Calculated properties

Calculations on Li<sub>4</sub>Ba<sub>3</sub>Cu<sub>2</sub>Ge<sub>2</sub>SiS<sub>12</sub> (#5) with DFT (r2SCAN) yield a calculated density of 3.48 g cm⁻³ and a cohesive energy (E<sub>coh</sub>) of 4.17 eV/atom.
With r²SCAN+rVV10, we obtain for α-LiAlO2 (R-3m) a K<sub>0</sub> of 159 GPa.
Calculations on LiGdHg<sub>7</sub>Zn<sub>7</sub>Se<sub>8</sub>S<sub>8</sub> (#8) with r²SCAN+rVV10 (remark: the magnetic order is undecided) yield an energy advantage of parallel spin alignment over the best alternative arrangement of 0.0 meV per magnetic atom.
With DFT (r2SCAN), we obtain for Ag<sub>2</sub>Ga (#189) a calculated density of 9.42 g cm⁻³, an E<sub>compound</sub> − E<sub>competing</sub> phases of 1 meV/atom, a cohesive energy (E<sub>coh</sub>) of 2.87 eV/atom and a density of states at the Fermi level of 0.31 per eV per atom.
With r²SCAN+rVV10, we obtain for CsCu<sub>8</sub> (#164) a theoretical electronic band gap of 0.0 eV.
With r²SCAN+rVV10, we obtain for ordered Cd<sub>0.2</sub>Zn<sub>0.8</sub>Te (#156) a calculated density of 5.73 g cm⁻³, an E<sub>compound</sub> − E<sub>competing</sub> phases of 18 meV/atom and a cohesive energy (E<sub>coh</sub>) of 2.57 eV/atom.
Calculations on elpasolite Cs2NaLaF6 (Fm-3m) with DFT (r2SCAN) yield a K<sub>0</sub> of 35 GPa.
With DFT (r2SCAN), we obtain for KIn<sub>3</sub>C<sub>2</sub> (#47) a net magnetic moment μ of 0.0 Bohr magnetons per atom.
With DFT (r2SCAN), we obtain for Ti<sub>4</sub>AlGeSi<sub>6</sub> (#2) a calculated density of 4.39 g cm⁻³, an E<sub>compound</sub> − E<sub>competing</sub> phases of 83 meV/atom, a cohesive energy (E<sub>coh</sub>) of 4.99 eV/atom and a density of states at the Fermi level of 0.44 per eV per atom.
With DFT (r2SCAN), we obtain for the (011) surface of Mo<sub>2</sub>C (#58) an E<sub>surf</sub> of 2.5 J m-2.
With DFT (r2SCAN), we obtain for the (210) surface of LuNiSn (Pnma) (no spin) an E<sub>surf</sub> of 1.4 J m-2.
With DFT (r2SCAN), we obtain for the (111) surface of LiSn4S8 (F-43m) an E<sub>surf</sub> of 0.1 J m-2.
Calculations on BiCuS (#62) with DFT (r2SCAN) yield a calculated density of 7.06 g cm⁻³, an E<sub>compound</sub> − E<sub>competing</sub> phases of 75 meV/atom, a cohesive energy (E<sub>coh</sub>) of 3.21 eV/atom and a density of states at the Fermi level of 0.03 per eV per atom.
Calculations on the (110) surface of TiSi<sub>15</sub>C<sub>16</sub> (#217) with DFT (r2SCAN) (remark: on the TiSi3C4 side of (110), C nearest to Ti, H to C) yield a ΔE‡_diss from CH<sub>4</sub>(g) (r²SCAN) of 0.35 eV, an energy barrier for CH<sub>4</sub> dissociation from the molecularly adsorbed state (r²SCAN) of 0.74 eV and a CH<sub>4</sub> dissociation TS energy (r2SCAN) of 0.35 eV.
With r²SCAN+rVV10, we obtain for SrHg<sub>2</sub>In (#225) a V/N of 26 Å3/atom.
With r²SCAN+rVV10, we obtain for Ca<sub>2</sub>Y<sub>2</sub>Se<sub>5</sub> (#164) a V/N of 27 Å3/atom.
With r²SCAN+U+rVV10, we obtain for NiSe<sub>2</sub>O<sub>7</sub> (#15) a largest site-resolved magnetic moment of 1.72 Bohr magnetons, a μ_0M_s of 0.00 T and an energy advantage of parallel spin alignment over the best alternative arrangement of -1.9 meV per magnetic atom.
With DFT (r2SCAN), we obtain for alpha-PbO2-type GeO<sub>2</sub> (#60) a shallow-donor binding energy in the hydrogenic effective-mass approximation of 22.5 meV, a donor Bohr radius of 24.3 Å and a static dielectric constant for point-charge screening of 13.2.
With DFT (r2SCAN), we obtain for Cu<sub>2</sub>Ga (#160) a formation enthalpy of -0.1 eV/atom.
Calculations on LaFe9Si4 (I4/mcm) with DFT (r2SCAN) yield a net magnetic moment μ of 1.5 Bohr magnetons per atom.
Calculations on InAlO3 (C2/m) with hybrid DFT (HSE06) yield a formation enthalpy of -2.4 eV/atom.
With r²SCAN+U, we obtain for K<sub>2</sub>FeAlO<sub>4</sub> (#29) a largest site-resolved magnetic moment of 3.79 Bohr magnetons, a μ_0M_s of 0.00 T and an energy advantage of parallel spin alignment over the best alternative arrangement of -3 meV per magnetic atom.
With DFT (r2SCAN), we obtain for Zr<sub>2</sub>MoBN<sub>2</sub> (#63) a formation enthalpy of -1.5 eV/atom.
With DFT (r2SCAN), we obtain for the (221) surface of L12 LaSn3 (Pm-3m) an electron work function of 3.6 eV.
With DFT (r2SCAN), we obtain for ZrFeP (#189) a theoretical electronic band gap of 0.0 eV.
Calculations on AgHF<sub>2</sub> (#140) with DFT (r2SCAN) yield a V/N of 11 Å3/atom.
With DFT (r2SCAN), we obtain for Ba<sub>6</sub>Lu<sub>2</sub>Al<sub>4</sub>O<sub>15</sub> (#13) a K<sub>0</sub> of 107 GPa.
Calculations on V3W2Bi2 (I4/mmm) with DFT (r2SCAN) yield a K<sub>0</sub> of 72 GPa.
Calculations on the (010) surface of Zr3ZnO (Cmcm) with DFT (r2SCAN) yield an E<sub>surf</sub> of 1.6 J m-2.
With DFT (r2SCAN), we obtain for Ag3TiCl6 (P-31c) a calculated density of 4.12 g cm⁻³, an E<sub>compound</sub> − E<sub>competing</sub> phases of 36 meV/atom and a cohesive energy (E<sub>coh</sub>) of 3.25 eV/atom.
Calculations on YFeGe<sub>2</sub>O<sub>7</sub> (#12) with r²SCAN+U yield a largest site-resolved magnetic moment of 4.01 Bohr magnetons, a μ_0M_s of 0.00 T and an energy advantage of parallel spin alignment over the best alternative arrangement of -18 meV per magnetic atom.
With r²SCAN+rVV10, we obtain for In2Ta3S6 (R32) a formation enthalpy of -1.1 eV/atom.